Q: What does SCAN give for ordered Mg0.5Cd0.5O (R3m, no. 160)?
A: The energy per atom referenced to the R-3m structure is 92.95 meV per atom.

Q: What does AM05 give for ordered CaSe0.5Te0.5 (P4/mmm, no. 123) (remark: doubtful: it includes the strain energy of another functional's geometry)?
A: The energy per atom referenced to the R-3m structure is 26.81 meV per atom.

Q: What does WC give for ordered BaS0.5Te0.5 (R3m, no. 160) (remark: doubtful: it includes the strain energy of another functional's geometry)?
A: The energy per atom referenced to the R-3m structure is 51.27 meV per atom.

Q: What does RPA@r2SCAN give for Ga1 S1 (P63/mmc, no. 194) (initial structure: NiAs type)?
A: The energy per atom referenced to the R-3m structure is 419.6 meV per atom.